First-principles data

PBE run on InGaZnO4 (indium gallium zinc oxide) (R3m), (11-20) facet, 6.7 Å thin film finished: electron affinity = 4.8 eV
r²SCAN run on CoNiSi2 (cobalt nickel silicide) (Pmc21), (010) facet, 23.0 Å thin film finished: theoretical band gap = 0.0 eV